1. Na₂BePbP₂ (P3m1, #156): N12 formation enthalpy -0.17 eV per atom
2. Cd₅ZnS₂Te₄ (P3m1, #156): Stillinger-Weber (force field) (remark: without LO-TO splitting) ω_max(Γ) 400 cm⁻¹
3. ordered Zr₀.₅Ti₁.₅CoSi (Pm, #6), in the unit cell of ZrTi₃Co₂Ge₂: DFT-PBEsol 589 nm reflectivity 57.18 %, refractive index n (λ = 589 nm) 3.361, optical extinction coefficient at a wavelength of 589 nm 3.518, refractive index n (λ = 193 nm) 1.618, optical extinction coefficient at a wavelength of 193 nm 2.077
4. VCoFe (P4/nmm, #129): MACE-MPA-0 (machine-learned potential) mean atomic volume 11.9 A^3/atom
5. InBi (P4/nmm, #129), ε_biax = -3.6% in the (100) plane, all other strains zero: DFT (r2SCAN) (remark: doubtful) density of electronic states g(E) within roughly 0.2 eV on either side of the Fermi level 0.213 states/eV per atom, average Fermi velocity 6.801 10⁵ m/s, E(ε) − E(0) 18.98 meV per atom
6. Al5Ga3N8 (C222), +1.5% uniaxial strain along [100]: mBJ (remark: doubtful) direction-averaged hole mass m_h (harmonic mean) 0.652 m0
7. Sr₄PdAg₃ (R3̄m, #166): DFT (LDA) mean atomic volume 25.2 A^3/atom
8. Ruddlesden–Popper Sr₃Ru₂O₇ (I4/mmm, #139), -1% (110) biaxial strain: DFT-PBEsol density of electronic states g(E) within roughly 0.4 eV on either side of the Fermi level 0.452 states/eV per atom, spin polarization P close to the Fermi level -18.38 %, largest single-site spin moment (m_max) 1.039 μ_B, E(ε) − E(0) 1.796 meV per atom, mean in-plane stress (negative in compression) -2.570 GPa
9. Ca4Mg2As2BiSb (Cm), +1% uniaxial strain along [001]: PBE0 computed energy gap 2.24 eV
10. Ti₂InSi (P4/mmm, #123), in the unit cell of Ti₂InGa: DFT (r2SCAN) elastic modulus C13 55.89 GPa, elastic modulus C33 189.6 GPa, elastic modulus C44 64.61 GPa, polycrystalline Poisson's ratio ν (Hill average) 0.316, longitudinal wave velocity of the polycrystalline aggregate 5.269 km s⁻¹, aggregate shear-wave velocity V_S 2.735 km s⁻¹
11. BaSrSbBr (R3m, #160), in the unit cell of BaSrSbI: TASK computed minimum vertical band gap 2.635 eV
12. B20 RuGe, under uniaxial strain of +1.5% in the [001] direction, other dimensions fixed: TASK strong-absorption onset (α = 10 μm⁻¹) 0.432 eV, 589 nm reflectivity 50.82 %, refractive index n (λ = 589 nm) 4.946, optical extinction coefficient at a wavelength of 589 nm 2.207, refractive index n (λ = 193 nm) 2.614, optical extinction coefficient at a wavelength of 193 nm 2.564
13. CaSc₂Zn₆ (P6/mmm, #191): optB88-vdW density of electronic states g(E) within roughly 0.2 eV on either side of the Fermi level 0.602 states/eV per atom
14. RhRu₆Pt (P6̄m2, #187): PET-OMat-S (machine-learned potential) bulk modulus 284 GPa
15. Cs₂MoI₃Br₃ (P3̄m1, #164): rMGGAC density of electronic states g(E) within roughly 0.4 eV on either side of the Fermi level 0.404 states/eV per atom, spin polarization P close to the Fermi level 61.27 %, largest single-site spin moment (m_max) 1.845 μ_B
16. Ti₃Se (Cmcm, #63): HISS density of electronic states g(E) within roughly 0.2 eV on either side of the Fermi level 0.328 states/eV per atom
17. SiSe₂ (P3̄m1, #164): B1WC strong-absorption onset (α = 10 μm⁻¹) 2.652 eV, 589 nm reflectivity 27.96 %, refractive index n (λ = 589 nm) 3.242, optical extinction coefficient at a wavelength of 589 nm 0.082, refractive index n (λ = 193 nm) 3.103, optical extinction coefficient at a wavelength of 193 nm 2.703
18. TiSnS₂Se₂ (C2/m, #12), +1.6% (100) biaxial strain: HISS density of electronic states g(E) within roughly 0.2 eV on either side of the Fermi level 0.044 states/eV per atom
19. LaY₂O₄ (Cmcm, #63): hybrid DFT (HSE06) (remark: doubtful: the average over energy may be far from the value at the Fermi level itself, and can even change the other way) density of electronic states g(E) within roughly 0.4 eV on either side of the Fermi level 0.131 states/eV per atom
20. ZrV3S5Te3 (P3m1): SCAN+rVV10 magnetization M 0.31 Bohr magnetons per atom
21. Ir2Ni (Cmmm): PBEsol+DMFT long-time d-shell moment in the paramagnet (maximum over sites) 0.171 μ_B, maximum instantaneous local moment of a d shell 1.071 μ_B, quasiparticle mass renormalisation 1.217
22. MoFe₄Au (F4̄3m, #216), +2% (001) biaxial strain: MACE-MPA-0 (machine-learned potential) mean atomic volume 13.1 A^3/atom
23. Al₃Ga₃S₆TeSe₂ (Cm, #8): DFT-PBEsol electron band mass 0.21 m0
24. ordered In₀.₇₅Al₀.₂₅As₀.₅Sb₀.₅ (P4̄m2, #115), in the unit cell of In₃AlP₂Sb₂: hybrid DFT (HSE06) computed energy gap 0.87 eV